DFT results

PoTeSe4 (space group C2) | r2SCAN (remark: doubtful: it includes the strain energy of another functional's geometry) | formation energy referenced to the C2 phases of TeSe2 and PoSe2: 6.871 meV/atom